When Tl2MnGeBr6 (R-3, #148) is calculated with r2SCAN+U+rVV10, the mean Bader atomic volume of thallium is 32.8 Å³, the mean Bader atomic volume of manganese is 12.0 Å³, the mean Bader atomic volume of germanium is 16.9 Å³ and the mean Bader atomic volume of bromine is 34.5 Å³.

When BaAg2Zn2 (P-1, #2) is calculated with DFT (r2SCAN), the mean Bader atomic volume of barium is 29.3 Å³, the mean Bader atomic volume of silver is 27.0 Å³ and the mean Bader atomic volume of zinc is 18.7 Å³.

We ran DFT (r2SCAN) on Ca3Zn8Ga3 (Immm) and found that its mean Bader atomic volume of calcium is 13.9 Å³, its mean Bader atomic volume of zinc is 19.3 Å³ and its mean Bader atomic volume of gallium is 20.6 Å³.

When Pd3Pt6Ag (P-3m1, #164) is calculated with DFT (r2SCAN), the mean Bader atomic volume of palladium is 14.2 Å³, the mean Bader atomic volume of platinum is 16.0 Å³ and the mean Bader atomic volume of silver is 14.6 Å³.

When Sr2Co2CP2 (C2/m, #12) is calculated with DFT (r2SCAN), the mean Bader atomic volume of strontium is 17.8 Å³, the mean Bader atomic volume of cobalt is 12.5 Å³, the mean Bader atomic volume of carbon is 13.9 Å³ and the mean Bader atomic volume of phosphorus is 23.8 Å³.

When Mg14TiZn (P-6m2, #187) is calculated with DFT (r2SCAN), the mean Bader atomic volume of magnesium is 16.6 Å³, the mean Bader atomic volume of titanium is 66.8 Å³ and the mean Bader atomic volume of zinc is 41.4 Å³.

We ran DFT (r2SCAN) on MgGa2TiO6 (R3, #146) and found that its mean Bader atomic volume of magnesium is 4.6 Å³, its mean Bader atomic volume of gallium is 7.2 Å³, its mean Bader atomic volume of titanium is 6.9 Å³ and its mean Bader atomic volume of oxygen is 12.2 Å³.

We ran DFT (r2SCAN) on Ca6Mg3Ag (P21/m, #11) and found that its mean Bader atomic volume of calcium is 19.6 Å³, its mean Bader atomic volume of magnesium is 51.5 Å³ and its mean Bader atomic volume of silver is 50.9 Å³.

When LiUSn2S5 (Cmc21, #36) is calculated with r2SCAN+rVV10, the mean Bader atomic volume of lithium is 3.7 Å³, the mean Bader atomic volume of uranium is 18.4 Å³, the mean Bader atomic volume of tin is 24.5 Å³ and the mean Bader atomic volume of sulfur is 29.3 Å³.

We ran DFT (r2SCAN) on TiNbMoAl (P4mm, #99) and found that its mean Bader atomic volume of titanium is 11.2 Å³, its mean Bader atomic volume of niobium is 17.1 Å³, its mean Bader atomic volume of molybdenum is 19.9 Å³ and its mean Bader atomic volume of aluminum is 17.4 Å³.

When LaSc2Zn3 (P4/mmm) is calculated with DFT (r2SCAN), the mean Bader atomic volume of lanthanum is 24.8 Å³, the mean Bader atomic volume of scandium is 12.6 Å³ and the mean Bader atomic volume of zinc is 25.0 Å³.

We ran DFT (r2SCAN) on La7Rh5 (C2/m, #12) and found that its mean Bader atomic volume of lanthanum is 25.3 Å³ and its mean Bader atomic volume of rhodium is 31.1 Å³.

When SrBiGaO4 (Cmcm, #63) is calculated with DFT (r2SCAN), the mean Bader atomic volume of strontium is 17.1 Å³, the mean Bader atomic volume of bismuth is 20.8 Å³, the mean Bader atomic volume of gallium is 9.1 Å³ and the mean Bader atomic volume of oxygen is 16.1 Å³.

We ran r2SCAN+U+rVV10 on Cs3Ag2NiCl9 (P-3m1, #164) and found that its mean Bader atomic volume of cesium is 33.7 Å³, its mean Bader atomic volume of silver is 16.0 Å³, its mean Bader atomic volume of nickel is 10.2 Å³ and its mean Bader atomic volume of chlorine is 26.8 Å³.

We ran r2SCAN+rVV10 on La3CoSb (Pm-3m, #221) and found that its mean Bader atomic volume of lanthanum is 25.6 Å³, its mean Bader atomic volume of cobalt is 18.8 Å³ and its mean Bader atomic volume of antimony is 48.2 Å³.

When Sr2CaGa4 (Immm, #71) is calculated with DFT (r2SCAN), the mean Bader atomic volume of strontium is 23.1 Å³, the mean Bader atomic volume of calcium is 15.9 Å³ and the mean Bader atomic volume of gallium is 32.8 Å³.

When VW4Mo3 (Immm, #71) is calculated with DFT (r2SCAN), the mean Bader atomic volume of vanadium is 10.4 Å³, the mean Bader atomic volume of tungsten is 16.7 Å³ and the mean Bader atomic volume of molybdenum is 15.5 Å³.

When MgInIO6 (P-31c, #163) is calculated with DFT (r2SCAN), the mean Bader atomic volume of magnesium is 5.2 Å³, the mean Bader atomic volume of indium is 11.5 Å³, the mean Bader atomic volume of iodine is 8.3 Å³ and the mean Bader atomic volume of oxygen is 13.6 Å³.

When Pb2MgO5 (Cmcm, #63) is calculated with DFT (r2SCAN), the mean Bader atomic volume of lead is 15.0 Å³, the mean Bader atomic volume of magnesium is 5.0 Å³ and the mean Bader atomic volume of oxygen is 16.0 Å³.

We ran DFT (r2SCAN) on K2Pd(NO3)4 (P21/c, #14) and found that its mean Bader atomic volume of potassium is 19.9 Å³, its mean Bader atomic volume of palladium is 18.4 Å³, its mean Bader atomic volume of nitrogen is 5.9 Å³ and its mean Bader atomic volume of oxygen is 15.6 Å³.

When TiNiPdIn (F-43m) is calculated with DFT (r2SCAN), the mean Bader atomic volume of titanium is 10.4 Å³, the mean Bader atomic volume of nickel is 15.2 Å³, the mean Bader atomic volume of palladium is 19.0 Å³ and the mean Bader atomic volume of indium is 16.5 Å³.

When La2AgSn2 (P4/mbm, #127) is calculated with DFT (r2SCAN), the mean Bader atomic volume of lanthanum is 25.9 Å³, the mean Bader atomic volume of silver is 29.7 Å³ and the mean Bader atomic volume of tin is 32.3 Å³.

We ran DFT (r2SCAN) on SrZnGa (Imm2) and found that its mean Bader atomic volume of strontium is 19.7 Å³, its mean Bader atomic volume of zinc is 23.9 Å³ and its mean Bader atomic volume of gallium is 26.8 Å³.

We ran DFT (r2SCAN) on Zr3Ni4As4 (I-42m) and found that its mean Bader atomic volume of zirconium is 13.6 Å³, its mean Bader atomic volume of nickel is 14.5 Å³ and its mean Bader atomic volume of arsenic is 23.2 Å³.